Simulation summary

When GdCu2O4 (I41/a) is calculated with r2SCAN, the stiffness matrix element C11 is 244 GPa, the stiffness matrix element C12 is 108 GPa, the stiffness matrix element C13 is 121 GPa, the stiffness matrix element C33 is 396 GPa, the stiffness matrix element C44 is 65.8 GPa and the stiffness matrix element C66 is 51.5 GPa.

We ran r2SCAN on tetragonal CeOs4B4 (P42/n, tetragonal) and found that its stiffness matrix element C11 is 376 GPa, its stiffness matrix element C12 is 209 GPa, its stiffness matrix element C13 is 195 GPa, its stiffness matrix element C33 is 516 GPa, its stiffness matrix element C44 is 149 GPa and its stiffness matrix element C66 is 167 GPa.

When orthorhombic Ba3Ga2GeSi (Imm2, orthorhombic) is calculated with r2SCAN, the stiffness matrix element C44 is 22.2 GPa, the stiffness matrix element C55 is 14.8 GPa and the stiffness matrix element C66 is 35.0 GPa.

We ran r2SCAN on orthorhombic RhF3 (rhodium(III) fluoride) (Pnma, orthorhombic) and found that its stiffness matrix element C44 is 17.6 GPa, its stiffness matrix element C55 is 95.7 GPa and its stiffness matrix element C66 is 10.2 GPa.

When orthorhombic HfZr2In3 (Cmmm, orthorhombic) is calculated with r2SCAN, the stiffness matrix element C11 is 152 GPa, the stiffness matrix element C12 is 82.8 GPa, the stiffness matrix element C13 is 75.8 GPa, the stiffness matrix element C22 is 152 GPa, the stiffness matrix element C23 is 75.0 GPa and the stiffness matrix element C33 is 153 GPa.

When triclinic CaAs2P (P-1, triclinic) is calculated with r2SCAN, the stiffness matrix element C45 is -4.3 GPa, the stiffness matrix element C46 is -3.7 GPa and the stiffness matrix element C56 is 10.7 GPa.

We ran r2SCAN on orthorhombic CuRuF7 (Imma, orthorhombic) and found that its stiffness matrix element C11 is 93.7 GPa, its stiffness matrix element C12 is 24.0 GPa, its stiffness matrix element C13 is 10.5 GPa, its stiffness matrix element C22 is 59.2 GPa, its stiffness matrix element C23 is 13.9 GPa and its stiffness matrix element C33 is 10.2 GPa.

We ran r2SCAN on trigonal ordered Ba0.5Ca0.5AuAs (P-3m1, trigonal) and found that its stiffness matrix element C11 is 145 GPa, its stiffness matrix element C12 is 61.2 GPa, its stiffness matrix element C13 is 28.3 GPa, its stiffness matrix element C33 is 81.6 GPa, its stiffness matrix element C44 is 28.3 GPa and its stiffness matrix element C14 is 9.2 GPa.